Q: What does r²SCAN give for monoclinic Pd3AuBi in P2_1/m?
A: The nearest neighbours (Pd–Au) is 2.79 Å and the nearest neighbours (Pd–Bi) is 2.86 Å.

Q: What does r²SCAN give for orthorhombic TiGaGe in Cmcm?
A: The nearest neighbours (Ga–Ga) is 2.60 Å and the nearest neighbours (Ti–Ge) is 2.63 Å.